Formula	Symmetry	System	Theory	Atomic volume [Å³ per atom]
ordered In₀.₇₅Ga₀.₂₅P	I4̄3m	-	r2SCAN	20.0
Sn2GeSi	Pmm2	-0.75% biaxial strain in the (100) plane	PBEsol	27.3
SnCuO₂	P4mm	-	LDA	15.0
Y₂Sc₂InN₅	I4mm	(001)-plane biaxial strain: -1%	PBEsol	12.7
In₅Bi₃	I4/mcm	+0.75% [110] uniaxial strain	SevenNet-0 (machine-learned potential)	29.9
Co5AgCu2	Pm	-0.8% biaxial strain in the (100) plane	PBE	12.0
ordered Zr₀.₅Ti₀.₅O₂	Cm	(010)-plane biaxial strain: +1.2%	rigid-ion Morse (force field)	13.9
Cs2Sn2Cl3Br3	P4mm	-	PBE+D3	37.1